Simulation summary

Within r2SCAN, Zn2Ga8Al (C2/m) is found to have an electrons per atom (filled shells, Al 3p) of 2.4 and a band centre from the Fermi level (filled shells, Al 3p) of -4.69 eV.
SrMg2Ge2 (I4/mmm) was studied in r2SCAN, where its electrons per atom (filled shells, Ge 4s) equals 1.6, its band centre from the Fermi level (filled shells, Ge 4s) equals -8.77 eV, its electrons per atom (filled shells, Ge 4p) equals 4.0 and its band centre from the Fermi level (filled shells, Ge 4p) equals -2.58 eV.
orthorhombic HoCoO3 was studied in r2SCAN+U, where its electrons per atom (filled shells, Ho 5d) equals 1.2, its band centre from the valence band top (filled shells, Ho 5d) equals -3.19 eV, its electrons per atom (filled shells, Co 3d) equals 7.1, its band centre from the valence band top (filled shells, Co 3d) equals -2.18 eV, its electrons per atom (filled shells, O 2p) equals 4.9 and its band centre from the valence band top (filled shells, O 2p) equals -2.65 eV.
Within r2SCAN+U+rVV10, C4H8N2NiO6 (P21/c) is found to have an electrons per atom (filled shells, C 2p) of 2.0, a band centre from the valence band top (filled shells, C 2p) of -6.32 eV, an electrons per atom (filled shells, O 2p) of 4.8 and a band centre from the valence band top (filled shells, O 2p) of -3.62 eV.
Within r2SCAN+rVV10, YbI2 (P-3m1) is found to have an electrons per atom (filled shells, Yb 5d) of 1.5, an electrons per atom (filled shells, Yb 4f) of 13.9, a band centre from the valence band top (filled shells, Yb 4f) of -0.10 eV, an electrons per atom (filled shells, I 5p) of 5.2 and a band centre from the valence band top (filled shells, I 5p) of -4.45 eV.
C4H4BrN2NaO3 (C2/c) was studied in r2SCAN+rVV10, where its electrons per atom (filled shells, C 2p) equals 2.1, its band centre from the valence band top (filled shells, C 2p) equals -6.43 eV, its electrons per atom (filled shells, O 2p) equals 4.7, its band centre from the valence band top (filled shells, O 2p) equals -3.61 eV, its electrons per atom (filled shells, N 2p) equals 3.9 and its band centre from the valence band top (filled shells, N 2p) equals -6.52 eV.
Within r2SCAN, Ba2PdCuAl4 (Amm2) is found to have an electrons per atom (filled shells, Ba 5p) of 6.0, a band centre from the Fermi level (filled shells, Ba 5p) of -13.89 eV, an electrons per atom (filled shells, Pd 4d) of 9.4, a band centre from the Fermi level (filled shells, Pd 4d) of -3.79 eV, an electrons per atom (filled shells, Cu 3d) of 9.7 and a band centre from the Fermi level (filled shells, Cu 3d) of -3.58 eV.
Within r2SCAN+rVV10, Rb2ScPuSe4 (P2/m) is found to have an electrons per atom (filled shells, Rb 4p) of 6.0, a band centre from the valence band top (filled shells, Rb 4p) of -11.79 eV, an electrons per atom (filled shells, Sc 3d) of 1.5, an electrons per atom (filled shells, Pu 6d) of 2.1, an electrons per atom (filled shells, Pu 5f) of 5.3 and a band centre from the valence band top (filled shells, Pu 5f) of -0.87 eV.